Simulation summary

Compound  Symmetry  System  Theory  Calculated Eg^dir [eV]
MgZnTe2  P-4m2  +2% biaxial strain in the (001) plane  mBJ  2.514